DFT results

r²SCAN predicts that CuPtLa2 [Pmc21] has a C11 of 95.5 GPa, a C12 of 64.6 GPa, a C13 of 55.3 GPa, a C22 of 86.5 GPa, a C23 of 58.1 GPa and a C33 of 95.6 GPa.
r²SCAN gives AlNiFeZr [F-43m] a C11 of 235 GPa, a C12 of 97.8 GPa and a C44 of 79.4 GPa.
r²SCAN gives InPtPdBa6 [P312] a C11 of 30.0 GPa, a C12 of 14.3 GPa, a C13 of 12.6 GPa, a C33 of 23.5 GPa, a C44 of 8.3 GPa and a C15 of -2.7 GPa.
r²SCAN+U predicts that VInF4 [C2/c] has a C46 of -4.9 GPa.
r²SCAN predicts that Ir2MgO6 [P321] has a C11 of 381 GPa, a C12 of 164 GPa, a C13 of 181 GPa, a C33 of 272 GPa, a C44 of 171 GPa and a C14 of 3.0 GPa.
r²SCAN predicts that SnLi8O6 [R-3] has a C11 of 192 GPa, a C12 of 60.4 GPa, a C13 of 56.5 GPa, a C33 of 197 GPa, a C44 of 80.0 GPa and a C14 of 2.8 GPa.
r²SCAN+rVV10 predicts that SmB7O16H8 [P-1] has a C11 of 151 GPa, a C12 of 34.8 GPa, a C13 of 16.3 GPa, a C22 of 97.4 GPa, a C23 of 16.5 GPa and a C33 of 56.3 GPa.
r²SCAN predicts that IrRu5Sc6 [Immm] has a C11 of 238 GPa, a C12 of 96.3 GPa, a C13 of 137 GPa, a C22 of 277 GPa, a C23 of 95.9 GPa and a C33 of 238 GPa.
r²SCAN+rVV10 predicts that Bi3La6Sb2Te [C2/m] has a C11 of 131 GPa, a C12 of 17.0 GPa, a C13 of 20.9 GPa, a C22 of 97.3 GPa, a C23 of 54.9 GPa and a C33 of 92.1 GPa.
r²SCAN+rVV10 gives Sr2CaSnS4 [P2/m] a C44 of 46.0 GPa, a C55 of 46.2 GPa, a C66 of 34.7 GPa, a C15 of -15.2 GPa, a C25 of 14.4 GPa and a C35 of 0.7 GPa.
r²SCAN gives La2TiPt4Si3 [P-4m2] a C11 of 227 GPa, a C12 of 88.1 GPa, a C13 of 128 GPa, a C33 of 207 GPa, a C44 of 62.8 GPa and a C66 of 34.5 GPa.
r²SCAN gives UReB4 [Cmmm] a C44 of 254 GPa, a C55 of 216 GPa and a C66 of 225 GPa.
r²SCAN+rVV10 gives AgY2Te [Cmcm] a C11 of 99.8 GPa, a C12 of 31.5 GPa, a C13 of 70.7 GPa, a C22 of 117 GPa, a C23 of 50.3 GPa and a C33 of 94.8 GPa.
r²SCAN+rVV10 gives CdCsAsS3 [P21/c] a C44 of 8.9 GPa, a C55 of 14.5 GPa, a C66 of 5.7 GPa, a C15 of -6.4 GPa, a C25 of -1.7 GPa and a C35 of -4.7 GPa.
r²SCAN predicts that Bi4Sr3BaO12 [P1] has a C44 of 55.6 GPa, a C55 of 46.7 GPa, a C66 of 63.0 GPa, a C14 of -1.1 GPa, a C15 of 0.6 GPa and a C16 of 1.7 GPa.
r²SCAN predicts that NiY6S5 [C2/m] has a C44 of 63.2 GPa, a C55 of 65.7 GPa, a C66 of 53.7 GPa, a C15 of -16.3 GPa, a C25 of 17.8 GPa and a C35 of 0.2 GPa.
r²SCAN predicts that TaCaSr2O6 [P21/c] has a C44 of 60.5 GPa, a C55 of 52.0 GPa, a C66 of 58.6 GPa, a C15 of 2.1 GPa, a C25 of -10.9 GPa and a C35 of 13.3 GPa.
r²SCAN predicts that AlNbTi2B8 [P6/mmm] has a C11 of 627 GPa, a C12 of 81.9 GPa, a C13 of 93.0 GPa, a C33 of 440 GPa and a C44 of 134 GPa.
r²SCAN predicts that RbZn(HSeO3)2Br [P2/c] has a C44 of 16.9 GPa, a C55 of 15.0 GPa, a C66 of 9.2 GPa, a C15 of 0.1 GPa, a C25 of 1.7 GPa and a C35 of -10.0 GPa.
r²SCAN gives Rb2UO2Cl4·2H2O [P-1] a C24 of 0.0 GPa, a C25 of 2.2 GPa, a C26 of 0.8 GPa, a C34 of -1.0 GPa, a C35 of -1.3 GPa and a C36 of -0.7 GPa.
r²SCAN+rVV10 gives C6H6CdN4 [P-1] a C11 of 15.0 GPa, a C12 of 8.6 GPa, a C13 of 7.5 GPa, a C22 of 20.1 GPa, a C23 of 10.3 GPa and a C33 of 24.3 GPa.
r²SCAN predicts that skutterudite RhP3 has a C11 of 308 GPa, a C12 of 88.8 GPa and a C44 of 108 GPa.
r²SCAN predicts that Pd3NiTi2HfAs4 [Pm] has a C44 of 61.2 GPa, a C55 of 58.3 GPa, a C66 of 73.3 GPa, a C15 of 1.7 GPa, a C25 of -1.4 GPa and a C35 of 5.7 GPa.
r²SCAN+rVV10 gives Hg3Te2IBr [C2/m] a C46 of 0.3 GPa.